PtCu5In4 (space group P3m1, trigonal); GAM (remark: doubtful); density of states within about 0.2 eV of the Fermi level 0.397 states/eV per atom
Sr2ScRuO6 (space group P-1, triclinic), on the lattice of Sr2LaRuO6; DFT (PBEsol); magnetic moment 0.30 μB per atom